First-principles data

Crystal & Space group & System & Theory & Mean transverse strain [%] \\
\hline
GeNa2S4Sr & #121 & uniaxial strain ε = +3% along [001] & r2SCAN & -0.848 \\